Compound & Space group & Case & Theory & Remark & Result \\
\hline
beta-Si$_3$N$_4$ & P6$_3$/m & Hf replacing Si complexed with a N-site vacancy, charge 0, spin 1/2, on the N site with 3 Si at a mean 1.73 Å, about Cs symmetry, nucleus: N with 3 Si at 1.75 to 1.79 Å and 1 Hf at 2.74 Å, 2.74 Å from the atom with the most spin & hybrid DFT (HSE06) & - & a$_{iso}$(¹⁴N) 33.6 MHz; ¹⁴N anisotropic hyperfine constant b (A∥ = a + 2b) 3.05 MHz; ¹⁴N quadrupole coupling constant e²qQ/h -1.88 MHz; EFG asymmetry parameter η 0.11; site spin magnetisation (Voronoi-cell integration) 0.072 electrons; net s-electron spin within the atom's projector augmented-wave sphere 0.011 electrons \\
wurtzite AlN & P63mc & Li on Al's site, charge -1, spin 1/2, about C3v symmetry, nucleus: N with 3 Al at 1.82 to 1.85 Å and 1 Li at 1.95 Å, 3.34 Å from the atom with the most spin, mean of 3 alike & r²SCAN on HSE06 geometries & in a test radical the isotropic part was over 25% off the all-electron value & a$_{iso}$(¹⁴N) 4.04 MHz; ¹⁴N anisotropic hyperfine constant b (A∥ = a + 2b) 2.49 MHz \\
wurtzite GaN & P6$_3$mc & Cd replacing Ga complexed with Mg replacing Ga, charge 0, spin 1, about Cs symmetry, nucleus: N with 2 Ga at 1.92 Å, 1 Mg at 2.06 Å and 1 Cd at 2.21 Å, with the most spin & hybrid DFT (HSE06) & - & a$_{iso}$(¹⁴N) 9.28 MHz; ¹⁴N anisotropic hyperfine constant b (A∥ = a + 2b) 14.2 MHz; ¹⁴N quadrupole coupling constant e²qQ/h 4.70 MHz; EFG asymmetry parameter η 0.36; site spin magnetisation (Voronoi-cell integration) 0.655 electrons; net s-electron spin within the atom's projector augmented-wave sphere 0.015 electrons \\
sinoite (Si$_2$N$_2$O) & - & Al replacing Si complexed with O on the N site, charge +1, spin 1/2, about C1 symmetry, nucleus: N with 2 Si at 1.70 to 1.71 Å and 1 Al at 1.78 Å, 2.87 Å from the atom with the most spin & PBEsol on HSE06 geometries & - & a$_{iso}$(¹⁴N) 4.44 MHz; ¹⁴N anisotropic hyperfine constant b (A∥ = a + 2b) 3.60 MHz; ¹⁴N quadrupole coupling constant e²qQ/h -1.05 MHz; site spin magnetisation (Voronoi-cell integration) 0.075 electrons \\
h-BN & - & Si replacing B complexed with a B-site vacancy, at the measured lattice, charge -1, spin 1/2, about C1 symmetry, nucleus: N with 2 B at 1.40 Å, with the most spin & PBEsol on HSE06 geometries & - & a$_{iso}$(¹⁴N) 81.1 MHz; ¹⁴N anisotropic hyperfine constant b (A∥ = a + 2b) 25.4 MHz; ¹⁴N quadrupole coupling constant e²qQ/h 1.32 MHz; site spin magnetisation (Voronoi-cell integration) 0.524 electrons \\